Calculated properties

Formula & Symmetry & Case & Theory & Remark & Result \\
\hline
caesium triiodide (CsI3) & Pnma & (001) slab, 5.0 Å slab & PBE+D3(BJ) & doubtful: it includes the strain energy of another functional's geometry & surface energy γ 0.2 J/m² \\
Sc4AlN5 & I4/m & N-site C (C_N) (next to 2 Al and 4 Sc), 1 out of 15 & PBEsol & - & ΔE_sub 4.1 eV \\
SnZnCTe & R3m & - & PBEsol & - & cell volume per atom 21 Å³ per atom \\
Ga5AlAsSb5 & Pmm2 & neutral Ga interstitial, 24-atom cell & PBEsol & - & maximum host-atom displacement Δr_max 0.145 Å \\
NbWSeSTe2 & P3m1 & - & rVV10 & - & a 3.504 Å; c 13.52 Å; calculated density 7.427 g/cm3; average nearest-neighbor distance ⟨d_NN⟩ 2.633 Å; mean S–neighbor distance (3 nearest neighbors) 2.488 Å; mean Se–neighbor distance (3 nearest neighbors) 2.612 Å \\
CdZnMgO3 & Cm & - & HSE06@PBE & - & computed bandgap 2.4 eV \\
HfSc3N4 & Pm-3m & C substituting for N (next to 2 Hf and 4 Sc), 1 in 16 & LDA & - & DOS within ~0.4 eV of E_F 0.135 states/eV per atom \\
Nb5Te4 & I4/m & - & PET-OMat-S (machine-learned potential) & - & formation energy from the elements -0.4 eV atom⁻¹ \\
MoWS2Se2 & Cm & free-standing 2D crystal, 2 monolayers & r²SCAN+D3(BJ) & doubtful & E_vac − E_CBM 3.7 eV \\
ScLa3 & P63/mmc & - & PET-OMat-S (machine-learned potential) & - & cell volume per atom 34 Å³ per atom \\
Hf3S2Se2Te2 & - & Bi substituting for Te in a sheet, 1 in 6 & PBEsol & - & DOS within ~0.4 eV of E_F 0.234 states/eV per atom \\
(100) Cu2ThGe2 surface & I4/mmm & 6.2 Å slab & PBEsol & - & surface energy γ 1.7 J/m² \\
(11-20) Si2CGe surface & P3m1 & 7.0 Å slab & PBEsol & - & surface energy γ 0.9 J/m² \\
In5Ag2 & C2/m & - & PET-MAD-S 1.6 (machine-learned potential) & without LO-TO splitting & highest Γ-point phonon frequency 133 cm^-1 \\
Ga4SbAs3 & P3m1 & neutral Sb vacancy (V_Sb), 32-atom cell, μ_i = μ_i(pure element) & PBEsol & doubtful & E_form 2.1 eV \\
Ti2CN & P4/mmm & neutral C vacancy (V_C), 32-atom cell, μ_i = μ_i(pure element) & PBE & - & E_form 0.8 eV \\